Computed values

monoclinic Mg1 Mo1 S4 (space group P2/c) | AM05 | density of states within about 0.4 eV of the Fermi level: 0.257 states/eV per atom
Ta2MoSi2 (space group P4/mbm) | PET-OMat-S (machine-learned potential) | shear modulus (Hill average): 113.5 GPa | Young's modulus (Hill average): 288.1 GPa | elastic constant C11: 355.0 GPa | elastic constant C12: 139.3 GPa | elastic constant C13: 152.9 GPa | elastic constant C33: 280.6 GPa
tetragonal Co1 Ni5 (space group P4/mmm) | r²SCAN | density of states within about 0.2 eV of the Fermi level: 1.089 states/eV per atom | spin polarisation near the Fermi level: -76.52 % | largest spin moment on one atom: 1.946 μB
tetragonal Cu2 O2 Sr1 (space group I41/amd), +2% equibiaxial strain in (100) | HSE06 (remark: doubtful: two programs disagree under PBEsol) | electron effective mass: 0.57 m_e
rhombohedral Ba1 Ca3 Cu2 Rh6 (space group R3m), uniaxial [0001] strain of -2.4% | HSE12s | calculated band gap: 0.00 eV
tetragonal Hf3 Pd5 (space group P4/mmm) | PBEsol | elastic constant C33: 292.4 GPa | elastic constant C44: 58.60 GPa | Poisson's ratio (Hill average): 0.356 | longitudinal speed of sound in a polycrystal: 4.388 km/s | transverse speed of sound in a polycrystal: 2.074 km/s | elastic Debye temperature: 271.6 K
monoclinic Ge2 O3 Sn1 (space group P21/m) | r2SCAN+rVV10 | mean distance from the O site to its first shell of neighbours: 2.083 Å
orthorhombic Ba1 O6 Pb1 Sn2 (space group Pmm2), -3% equibiaxial strain in (010) | HSE06@PBE | calculated smallest direct gap: 3.924 eV
CoCd2 (space group Fddd) | r²SCAN | magnetic moment: 0.48 μB/atom
Al5N4As (space group R-3m) | PET-OMAD-S (machine-learned potential) | formation energy: -0.96 eV/atom
Sn2CdS3 (space group Cmmm), Amm2 order | rVV10 (remark: doubtful: it includes the strain energy of another functional's geometry) | formation energy: -0.58 eV/atom
2H-TaTe2 (space group P63/mmc) | HSE06+D3(BJ) | formation energy: -0.43 eV/atom
hexagonal Ru2 Te1 (space group P63/mmc) | LDA (remark: doubtful: it includes the strain energy of another functional's geometry) | formation energy: 0.40 eV/atom
tetragonal Li2 Mn1 Se4 Si1 (space group I-42m), +2.25% equibiaxial strain in (001) | MS2 | magnetic moment: 0.62 μB/atom
Co3CuInBi (space group P3m1) | r²SCAN | magnetic moment: 0.59 μB/atom
orthorhombic Ag1 Hg2 In1 Se4 (space group Ama2) | r²SCAN | formation energy: -0.38 eV/atom